Si0.5Ge0.5(100)-(2×1), with one F on each dimer atom, etch step (*Si)GeF3 + *Ge-F → *Si + *Ge + GeF4(g) (GeF4 leaving, with a neighbour's F; once the site has reacted with 2 F2), at the Ge that starts bonded to F at 1.70, F at 1.76, F at 1.76, F at 2.27 and Si at 2.37 Å, whose 2.37 Å bond breaks, 1.22 nm² cell by r2SCAN+rVV10 (remark: one random arrangement of the alloy; the saddle covers only a later part of the step) -> zero-point vibrational energy correction to the barrier -0.03 eV
inward diffusion of C at the Al-terminated γ-TiAl(110) surface, indices of the four-atom cell, 1.5 C atoms/nm², from its most stable site up to 2.15 Å deep to that 2.15 to 5 Å deep by r2SCAN+rVV10 + harmonic transition-state theory on rescaled rev-vdW-DF2 geometries and vibrations (remark: not checked against measurements; the slab may have a lower magnetic state; a whole plane shifted sideways, so it may depend on the slab's size) -> log10 k (k in s⁻¹) at 200 °C -15.3, log10 k (k in s⁻¹) at 300 °C -10.3, log10 k (k in s⁻¹) at 400 °C -6.8
aqueous cleavage of the Si-H bond of Si-H on the dimer of a nine-atom cage cut from Si(100) and capped with H (a cluster model of silicon) by acid hydrolysis with H3O⁺, 3 extra explicit H2O, [etchant] = 1 M, direct route, no adduct by ωB97M-V/SMD//B3LYP-D4 (remark: this method missed its lab check; probably too high, as the hydronium must stay beside the bond) -> electronic energy ΔE of the prereaction complex referenced to the free reactants -25.1 kJ/mol, electronic energy of the transition state relative to the separated reactants (Si-O forms, Si-H breaks and H transfer) 124.2 kJ/mol, electronic energy of the product complex relative to the isolated reactants -38.5 kJ/mol
hydroxylated monoclinic HfO2(-111), with 2.3 terminal OH and 2.3 bridging OH per nm², band of the bend of OH bonded to Hf (one mode per cell) at the reacting site before the step O-H* + InMe3 → O-InMe2* + CH4, 1.3 nm² cell by r2SCAN+rVV10 (remark: not checked against measurements) -> IR intensity per cell with the field normal to the surface 26 km/mol
In2O3 (Ia-3) with Se on 3.12% of the In sites (9.5×10²⁰ cm⁻³), periodic array of neutral dopants, site beside 6 O, at the undoped r2SCAN lattice, site symmetry 1, no spin-orbit coupling by TASK on r2SCAN geometries (remark: not checked against measurements; another form is close in energy, and other methods may prefer it) -> calculated Ē_IB − E<sub>VBM</sub> of the lowest in-gap impurity band 0.09 eV, calculated onset of the lowest impurity band in the gap relative to E<sub>VBM</sub> 0.07 eV, calculated upper band edge of the lowest dopant band within the bandgap, referenced to the VBM 0.10 eV, occupation of the lowest impurity band in the band gap 100 %, percentage of the lowest impurity band in the gap residing on Se 0.0 %, projection onto Se's neighbours of the lowest-lying in-gap impurity band 23 %
decomposition of surface-bound HCOOH to surface-bound COOH and H on Ru(0001) with 9.8 coadsorbed O atoms per nm², periodic surface cell of 1.02 square nanometres by rev-vdW-DF2 (remark: not checked against measurements) -> reaction energy relative to isolated adsorbed species, without coadsorbate interactions 0.17 eV
bare amorphous Al2O3, one impact of a neutral 25 eV Ar atom, incident along the normal, aimed at a point 0.1 Å from the highest atom, which is O, on a line that passes 0.10 Å from O at the top and 1.49 Å from Al 0.5 Å below the top, slab at 0 K, depths below the host's highest atom, negative above it by r2SCAN molecular dynamics (remark: the total energy wasn't well conserved; one trajectory, not a mean; a learned potential made the glass) -> PE gain (t = 1.2 fs) -0.01 eV, PE gain (t = 7.1 fs) 0.18 eV, PE gain (t = 13.1 fs) 2.01 eV, PE gain (t = 19.8 fs) 8.52 eV, PE gain (t = 21.4 fs) 9.14 eV, PE gain (t = 31.9 fs) 8.50 eV
fluorinated monoclinic ZrO<sub>2</sub> (001) slab, 7.5 bridging F per nm², 3.7 O per nm² replaced by 2 F each, reaction O(surface) + 2 HF(g) → 2 F(surface) + H2O(g), in-plane supercell area: 1.07 nm2 by r2SCAN+rVV10 (remark: not checked against measurements) -> mean energy change of the reaction on going from zero to this coverage -1.75 eV, avg. reaction energy, initial coverage 2.8 nm⁻², final coverage as stated -1.66 eV
Ge<sub>4</sub>SeS<sub>3</sub> (space group P-1, no. 2), arsenic replacing germanium, chemically ordered alloy, 2i lattice site, coordination shell of 2 S and 1 Se with mean radius 2.47 Å by DD-RSH-CAM (remark: this method missed its lab check) -> (+1/−1) thermodynamic transition level above the valence band edge 1.04 eV, (+1/−1) thermodynamic transition level below the conduction band edge 0.53 eV
interstitial O in amorphous In-Ga-Zn-O with an In:Ga:Zn atomic ratio of 1:4:1, site whose q = 0 optimized structure is a peroxide, cation distances 1.94 Å (Ga) and 2.22 Å (In) for one O, 1.93 and 2.27 Å (both Ga) for the other by HISS (remark: a learned potential made the glass; not checked against measurements, and a related check on crystals missed; one site in one model) -> (0/−2) thermodynamic transition level below the conduction band edge 2.23 eV, (0/−2) thermodynamic transition level above the valence band edge 1.79 eV
hydrogen interstitial defect in a-In-W-O, In/W = 5/1, sample #1, 165 atoms by r2SCAN + transition-state theory (remark: a learned potential made the glass; the activation energy is too high, to judge by measurements on In-Ga-Zn oxides) -> log10 of the defect diffusivity in cm²/s, charge +1, 100 °C -19.2, log10 of the defect diffusivity in cm²/s, charge +1, 200 °C -15.3, log10 of the defect diffusivity in cm²/s, charge +1, 300 °C -12.8, log10 of the defect diffusivity in cm²/s, charge +1, 400 °C -11.1
clean (110) surface of tungsten, Sn atom (bonded to 4 W of the surface) of reacted SnCl4 (split into Sn (on W) and 4 × Cl (on W)), at a coverage of 0.88/nm² by r2SCAN ΔSCF on r2SCAN+rVV10 geometries (remark: its lab check passed, but had no case like this; its calibration, in a metal, may not carry over; other products may be lower) -> Sn 3d5/2 binding energy (referenced to the Fermi level, calibrated to one measured line) 484.04 eV
wurtzite AlN (space group P63mc), Ga on Al's site next to Zr on Al's site, charge +1, atom: Zr with 5 N at 2.04 to 2.90 Å, part of the defect by PBEsol ΔSCF on r2SCAN geometries (remark: such values missed their lab check, which had only other elements) -> Zr 3d core-level shift with respect to Zr_Al in the +1 charge state -0.05 eV
MgO (space group Fm-3m), Mn on Mg's site, charge 0, spin 5/2, about Oh symmetry, nucleus: O with 5 Mg at 2.06 to 2.11 Å and 1 Mn at 2.16 Å, 2.16 Å from the atom with the most spin, mean of 6 alike by r2SCAN on HSE06 geometries (remark: in a test radical the isotropic part was over 25% off the all-electron value) -> a<sub>iso</sub>(¹⁷O) -10.1 MHz, anisotropic ¹⁷O hyperfine coupling constant b (A∥ = a + 2b) -1.25 MHz
amorphous indium gallium oxide with an atomic In:Ga ratio of 1:1, O atom (bonded to 2 In and 1 Ga; 2.42 Å from the defect) at interstitial H (charge -1; as a hydroxyl; nearest metals Ga at 2.3 Å, Ga at 2.6 Å, In at 2.6 Å, In at 2.9 Å and Ga at 3.1 Å) by r²SCAN (remark: not checked against measurements; a learned potential made the glass; metals trap two of the electrons, and in HSE06 such forms are almost never as stable as charge +1; includes a lasting rearrangement of the glass; without the cell's charged background, about 0.2 eV higher per unit of positive charge; with the core hole its sign may differ) -> O 1s XPS binding energy shift (initial-state approximation) referenced to the mean of all O sites in the defect-free film 0.14 eV, initial-state oxygen 1s core-electron binding energy minus that of the same atom without the defect 0.11 eV
aqueous species TiO(C<sub>6</sub>H<sub>5</sub>NO<sub>2</sub>)(H<sub>2</sub>O)<sub>4</sub>²⁺, octahedral, singlet, ligand bound by 1 carboxyl O, protonated at ring N; ligand, in any protonation state: picolinate by B3LYP-D4/C-PCM with 12 explicit outer waters -> average distance from titanium to the coordinated carboxyl oxygen 1.991 Å, average Ti–O distance to the oxo ligands 1.645 Å, mean bond length ⟨Ti–O<sub>w</sub>⟩ 2.176 Å, number of hydrogen bonds donated to outer-sphere water molecules 8, number of H-bonds accepted by the solute from the outer waters 4